Simulation summary

Crystal & Case & Theory & Mean nearest-neighbour distance [angstrom] & Film thickness (nucleus to nucleus) [angstrom] & Minimum nearest-neighbour distance [angstrom] \\
\hline
L12 YIn3 & (111) surface, slab thickness = 8.1 Å & GGA-PBE & 3.217 & 5.671 & 3.195 \\